{"formula": "hexagonal Ti5Si3 (pentatitanium trisilicide)", "sg": "P63/mcm", "case": "Cr_i", "xc": "optB86b-vdW on r²SCAN geometries", "remark": "not checked against measurements", "solution energy of Cr relative to bulk Cr [eV]": 2.28}
{"formula": "interstitially incorporated Ni in amorphous MgAl2O4", "case": "charge +3, Fermi level at mid-gap, mean over cells' lowest sites", "xc": "PBEsol on r²SCAN geometries", "remark": "not checked against measurements; a learned potential made the glass; charge or spin leaves the guest in some cells", "solution energy relative to bulk Ni [eV]": 4.93, "dissolution energy with respect to a free Ni atom [eV]": -0.53}
{"formula": "hexagonal MoP (molybdenum phosphide)", "sg": "P-6m2", "case": "W_Mo, rich limits set by the pure elements or spontaneous vacancies, ignoring other compounds", "xc": "RPBE on r²SCAN geometries", "remark": "not checked against measurements", "dissolution energy of W from bulk W (Mo-rich) [eV]": 0.51, "dissolution energy of W from bulk W (P-rich) [eV]": -0.75}
{"formula": "hexagonal TiB2 (titanium diboride)", "sg": "P6/mmm", "case": "Mg_i", "xc": "RPBE on r²SCAN geometries", "remark": "not checked against measurements; may not be converged with the cell's size; it pushes an atom of B off its site", "solution energy of Mg relative to bulk Mg [eV]": 11.50}
{"formula": "ZrSi2", "sg": "Cmcm", "case": "interstitial Mo", "xc": "optB86b-vdW on r²SCAN geometries", "remark": "not checked against measurements", "solution energy of Mo relative to bulk Mo [eV]": 1.51}
{"formula": "cubic Mo3Si (trimolybdenum silicide)", "sg": "Pm-3n", "case": "Sb_i", "xc": "optB86b-vdW on r²SCAN geometries", "remark": "not checked against measurements; it pushes an atom of Si off its site", "solution energy of Sb relative to bulk Sb [eV]": 7.43}
{"formula": "MoSi2", "sg": "I4/mmm", "case": "Mg on Mo's site", "xc": "optB86b-vdW on r²SCAN geometries", "remark": "not checked against measurements; may not be converged with the cell's size", "heat of solution of magnesium (references: bulk Mg and bulk Mo) [eV]": 3.21}
{"formula": "trigonal Ta2C (tantalum hemicarbide)", "sg": "P-3m1", "case": "Sn_i", "xc": "PBEsol on r²SCAN geometries", "remark": "not checked against measurements", "solution energy of Sn relative to bulk Sn [eV]": 8.25}
{"formula": "NbSi2", "sg": "P6222", "case": "Cr on Si's site, rich limits set by the pure elements or spontaneous vacancies, ignoring other compounds", "xc": "r2SCAN meta-GGA", "remark": "not checked against measurements", "dissolution energy of Cr from bulk Cr (Nb-rich) [eV]": 1.05, "dissolution energy of Cr from bulk Cr (Si-rich) [eV]": 1.86}
{"formula": "MoC", "sg": "P-6m2", "case": "Cd on C's site", "xc": "PBEsol on r²SCAN geometries", "remark": "not checked against measurements", "Cd impurity formation energy, referenced to bulk Cd and diamond [eV]": 9.53}
{"formula": "IrSi", "sg": "Pnma", "case": "Os on Si's site, rich limits set by the pure elements or spontaneous vacancies, ignoring other compounds", "xc": "RPBE on r²SCAN geometries", "remark": "not checked against measurements", "dissolution energy of Os from bulk Os (Ir-rich) [eV]": 2.27, "dissolution energy of Os from bulk Os (Si-rich) [eV]": 3.59}
{"formula": "interstitially incorporated Ni in amorphous LaAlO3", "case": "charge 0, mean over cells' lowest sites", "xc": "HSE06 on r²SCAN geometries", "remark": "not checked against measurements; a learned potential made the glass", "dissolution energy with respect to a free Ni atom [eV]": -1.88}
{"formula": "tetragonal Ta4N3", "sg": "I4/mmm", "case": "Si_N, vacancy-ordered rock-salt structure, the lowest of the inequivalent sites", "xc": "optB86b-vdW on r²SCAN geometries", "remark": "not checked against measurements", "E_sol(Si) vs. bulk Si and N2 [eV]": 5.61}
{"formula": "cubic HfC (hafnium carbide)", "sg": "Fm-3m", "case": "Mn_Hf, rich limits set by the pure elements or spontaneous vacancies, ignoring other compounds", "xc": "r2SCAN meta-GGA", "remark": "not checked against measurements", "dissolution energy of Mn from bulk Mn (Hf-rich) [eV]": 2.81, "dissolution energy of Mn from bulk Mn (C-rich) [eV]": 1.37}
{"formula": "orthorhombic Mo2C (dimolybdenum carbide)", "sg": "Pbcn", "case": "V_Mo–O complex, O next to 5 Mo and 2 C, including the vacancy's formation, O taken from H2O with release of H2, removed Mo referred to the pure element", "xc": "PBEsol on rescaled r²SCAN geometries", "remark": "not checked against measurements; a lower form may have been missed", "dissolution energy neglecting zero-point vibrations [eV]": 3.92, "heat of solution with the ZPE correction calculated in r2SCAN [eV]": 3.71}
{"formula": "tetragonal NbAl3 (niobium trialuminide)", "sg": "I4/mmm", "case": "Rh_Nb", "xc": "optB86b-vdW on r²SCAN geometries", "remark": "not checked against measurements", "heat of solution of rhodium (references: bulk Rh and bulk Nb) [eV]": 0.14}
{"formula": "cubic PtAl2 (platinum dialuminide)", "sg": "Fm-3m", "case": "Sc_Pt", "xc": "RPBE on r²SCAN geometries", "remark": "not checked against measurements", "heat of solution of scandium (references: bulk Sc and bulk Pt) [eV]": 3.94}
{"formula": "hexagonal Ti2AlC", "sg": "P63/mmc", "case": "Sc_Al", "xc": "optB86b-vdW on r²SCAN geometries", "remark": "not checked against measurements", "heat of solution of scandium (references: bulk Sc and bulk Al) [eV]": 1.12}
{"formula": "Ta", "sg": "Im-3m", "case": "interstitial Be", "xc": "PBEsol on r²SCAN geometries", "remark": "not checked against measurements", "solution energy of Be relative to bulk Be [eV]": 2.70}
{"formula": "Au", "sg": "Fm-3m", "case": "interstitial B, most stable site, B next to 6 Au, B taken from α-rhombohedral B", "xc": "r2SCAN meta-GGA", "remark": "this method missed its lab check on heats of solution", "dissolution energy neglecting zero-point vibrations [eV]": 1.91}
{"formula": "amorphous As2Se3", "case": "one CH4 molecule, at one cell's lowest site, centred 2.97 Å from the nearest atom of the undisturbed glass, closest contact H to Se 2.78 Å", "xc": "rev-vdW-DF2 on r²SCAN+rVV10 geometries", "remark": "not checked against measurements; a learned potential made the glass", "incorporation energy relative to the isolated gas species (negative if bound) [eV]": -0.10}
{"formula": "hexagonal TaB2 (tantalum diboride)", "sg": "P6/mmm", "case": "Na_i", "xc": "optB86b-vdW on r²SCAN geometries", "remark": "not checked against measurements; it pushes an atom of B off its site", "solution energy of Na relative to bulk Na [eV]": 11.38}
{"formula": "WC", "sg": "P-6m2", "case": "Cl trapped at a vacancy of C, Cl next to 6 W and 8 C, including the vacancy's formation, Cl taken from HCl with release of H2, removed C referred to the pure element", "xc": "r²SCAN+rVV10 on rescaled r²SCAN geometries", "remark": "not checked against measurements", "dissolution energy neglecting zero-point vibrations [eV]": 4.04, "heat of solution with the ZPE correction calculated in r2SCAN [eV]": 4.07}
{"formula": "added Pt atom in a-SiN:H (H content 20 at.%)", "case": "charge +1, Fermi level at mid-gap, mean over cells' lowest sites", "xc": "DD-PBE0 on r²SCAN geometries", "remark": "not checked against measurements; the glass is a bond-switching model; the glass settled further in some cells; this method may prefer other sites", "dissolution energy with respect to a free Pt atom [eV]": -2.80}
{"formula": "extra Tl atom in porous OSG (SiCOH) with CH3:Si = 2:3", "case": "charge +1, Fermi level at mid-gap, mean over cells' lowest sites", "xc": "HSE06 on r²SCAN geometries", "remark": "not checked against measurements; the glass is a bond-switching model", "dissolution energy with respect to a free Tl atom [eV]": -1.70}
{"formula": "cubic RhAl (rhodium aluminide)", "sg": "Pm-3m", "case": "Si_Al", "xc": "PBEsol on r²SCAN geometries", "remark": "not checked against measurements", "heat of solution of silicon (references: bulk Si and bulk Al) [eV]": 0.80}
{"formula": "cubic Ni3Si (trinickel silicide)", "sg": "Pm-3m", "case": "Ga_Ni, rich limits set by the pure elements or spontaneous vacancies, ignoring other compounds", "xc": "optB86b-vdW on r²SCAN geometries", "remark": "not checked against measurements", "dissolution energy of Ga from bulk Ga (Ni-rich) [eV]": 0.19, "dissolution energy of Ga from bulk Ga (Si-rich) [eV]": -0.41}
{"formula": "orthorhombic NiSi (nickel monosilicide)", "sg": "Pnma", "case": "Cr_Ni, rich limits set by the pure elements or spontaneous vacancies, ignoring other compounds", "xc": "optB86b-vdW on r²SCAN geometries", "remark": "not checked against measurements", "dissolution energy of Cr from bulk Cr (Ni-rich) [eV]": 1.18, "dissolution energy of Cr from bulk Cr (Si-rich) [eV]": 0.20}
{"formula": "interstitially incorporated P in amorphous ZrB2", "case": "relaxed from the largest voids, mean over sites", "xc": "PBEsol on r²SCAN geometries", "remark": "not checked against measurements; a learned potential made the glass", "solution energy relative to bulk P [eV]": -0.30}
{"formula": "orthorhombic MoN (molybdenum mononitride)", "sg": "Pnma", "case": "Zr_Mo, rich limits set by the pure elements or spontaneous vacancies, ignoring other compounds", "xc": "r2SCAN meta-GGA", "remark": "not checked against measurements; the perfect host can distort, which makes this less sure", "dissolution energy of Zr from bulk Zr (Mo-rich) [eV]": -1.86, "dissolution energy of Zr from bulk Zr (N-rich) [eV]": -2.89}
{"formula": "Ni3Al", "sg": "Pm-3m", "case": "S trapped at a vacancy of Al, S next to 12 Ni, including the vacancy's formation, S taken from H2S with release of H2, removed Al referred to the pure element", "xc": "RPBE on rescaled r²SCAN geometries", "remark": "not checked against measurements; run without spin, though r2SCAN would give the crystal moments", "dissolution energy neglecting zero-point vibrations [eV]": 2.45, "heat of solution with the ZPE correction calculated in r2SCAN [eV]": 2.35}
{"formula": "AuAl2", "sg": "Fm-3m", "case": "In on Au's site, rich limits set by the pure elements or spontaneous vacancies, ignoring other compounds", "xc": "r2SCAN meta-GGA", "remark": "not checked against measurements", "dissolution energy of In from bulk In (Au-rich) [eV]": 2.16, "dissolution energy of In from bulk In (Al-rich) [eV]": 0.71}